According to HISS, W on Hf's site near the interface of monoclinic HfO2(001) on amorphous SiO2 (interface 2, 1.1 Å deep in monoclinic HfO2, 7 bonds to O) (remark: one site in one model; includes a wider rearrangement of the stack; the same calculation in HSE06 missed its lab check) has a transition level above valence band of monoclinic HfO2 (-1/-2) of 6.35 eV and a transition level above valence band of monoclinic HfO2 (-2/-3) of 6.40 eV.